{"formula": "gaseous InMe(PH3)", "case": "name: methyl(phosphine)indium", "xc": "ωB97M-V//ωB97X-D3(BJ)", "remark": "more diffuse functions might bind the anion more", "In 5p component of the MO hosting the attached electron after geometry relaxation of the anion [%]": 89, "H 1s component of the MO hosting the attached electron after geometry relaxation of the anion [%]": 6, "RMS radius of the excess-electron orbital in the relaxed anion [Å]": 2.9}